Q: What does LDA give for the potassium gold germanide K$_4$Au$_7$Ge$_2$ (R$\bar{3}$m)?
A: The density of states within about 0.4 eV of the Fermi level is 0.249 states/eV per atom.

Task: estimate the PBEsol result for intermetallic Ti$_2$WAl$_9$ (Fmmm).
Answer: density of states within about 0.4 eV of the Fermi level 0.300 states/eV per atom and energy of mixing from TiAl3 and WAl3 in the I4/mmm structure -36.15 meV/atom

Task: estimate the r²SCAN+SOC result for Sb substituting for Cu in SrCu3O4 (Pm-3n) (1 in 12).
Answer: density of states within about 0.4 eV of the Fermi level 0.406 states/eV per atom

Q: What does HSE06 give for intermetallic Pd$_3$In (Pm$\bar{3}$m)?
A: The density of states within about 0.4 eV of the Fermi level is 0.521 states/eV per atom.

Task: estimate the LDA result for Cu4AuSn (C2).
Answer: density of states within about 0.4 eV of the Fermi level 0.272 states/eV per atom

Task: estimate the r2SCAN result for Ta substituting for Sc (site 3 of 3) in YSc3Cu4 (P4/mmm) (1 in 12) (remark: doubtful: the average over energy may be far from the value at the Fermi level itself, and can even change the other way).
Answer: density of states within about 0.4 eV of the Fermi level 0.705 states/eV per atom

Task: estimate the PBEsol result for a neutral W vacancy in intermetallic NbWRuCo$_5$ (Pmm2) (32-atom host supercell).
Answer: density of states within about 0.4 eV of the Fermi level 1.249 states/eV per atom

Task: estimate the vdW-DF2 result for La3Au8Al3 (P-1).
Answer: density of states within about 0.4 eV of the Fermi level 0.539 states/eV per atom

Q: What does HSE06 give for a neutral Al-on-Ti antisite defect in intermetallic Ti$_6$Ru$_7$Al$_{16}$ (Fm$\bar{3}$m) (29-atom host supercell)?
A: The density of states within about 0.4 eV of the Fermi level is 0.327 states/eV per atom.

Q: What does PBEsol give for a neutral Mg-on-Sc antisite defect in intermetallic MgScPd$_6$ (P4/mmm) (32-atom host supercell)?
A: The density of states within about 0.4 eV of the Fermi level is 0.833 states/eV per atom.

Q: What does AM05 give for Ni5Ge3 (P63/mcm)?
A: The density of states within about 0.4 eV of the Fermi level is 0.420 states/eV per atom.

Task: estimate the HISS result for TaHf$_2$S$_4$Se$_2$ (Cm).
Answer: density of states within about 0.4 eV of the Fermi level 0.363 states/eV per atom

Task: estimate the r2SCAN result for Ga at the In position in intermetallic Nb$_3$In (P4/mmm) (1/8 substitution).
Answer: density of states within about 0.4 eV of the Fermi level 0.619 states/eV per atom

Q: What does r²SCAN+rVV10 give for Cr at the Mo position in tantalum tungsten molybdenum phosphide TaWMoP$_3$ (P$\bar{6}$m2) (1/6 substitution)?
A: The density of states within about 0.4 eV of the Fermi level is 0.421 states/eV per atom.

Q: What does r²SCAN+SOC give for Ge substituting for Bi (4-fold site) in Ba2Pd4SbBi3 (C222) (1 in 9)?
A: The density of states within about 0.4 eV of the Fermi level is 0.505 states/eV per atom.

Q: What does PBEsol give for Cu at the Ti position in Heusler TiCo$_2$Al (x_Cu = 25%)?
A: The density of states within about 0.4 eV of the Fermi level is 0.670 states/eV per atom, the net spin moment of the cell is 0.000 μB and the largest spin moment on one atom is 0.000 μB.

Task: estimate the optB88-vdW result for a neutral Sb-on-P antisite defect in La$_2$Pt$_2$SbP (P3m1) (24-atom host supercell).
Answer: density of states within about 0.4 eV of the Fermi level 0.386 states/eV per atom

Q: What does r2SCAN give for Ca2MgCu4 (I4/mcm)?
A: The density of states within about 0.4 eV of the Fermi level is 0.448 states/eV per atom.

Q: What does HISS give for a neutral N interstitial defect in intermetallic YbGa$_2$Al$_2$ (I4/mmm) (25-atom host supercell) (remark: doubtful)?
A: The density of states within about 0.4 eV of the Fermi level is 0.214 states/eV per atom.

Q: What does r²SCAN+rVV10 give for HfMn (Fd-3m) (remark: doubtful: the cells may be in different spin or electronic states, so their differences needn't come from the stated change)?
A: The density of states within about 0.4 eV of the Fermi level is 1.100 states/eV per atom.

Task: estimate the SOGGA result for intermetallic LaHfCo$_{10}$ (Pmmm).
Answer: density of states within about 0.4 eV of the Fermi level 1.409 states/eV per atom, spin polarisation near the Fermi level -68.26 % and largest spin moment on one atom 1.489 μB

Q: What does mBEEF give for intermetallic ZrRuIrRh (Pmmm)?
A: The density of states within about 0.4 eV of the Fermi level is 0.940 states/eV per atom.

Task: estimate the r²SCAN+D3(BJ)-ATM result for orthorhombic perovskite SrNbO$_3$.
Answer: density of states within about 0.4 eV of the Fermi level 0.274 states/eV per atom

Q: What does mBEEF give for Al at the Cu position in infinite-layer SrCuO$_2$ (P4/mmm) (x_Al = 8.33%)?
A: The density of states within about 0.4 eV of the Fermi level is 0.163 states/eV per atom.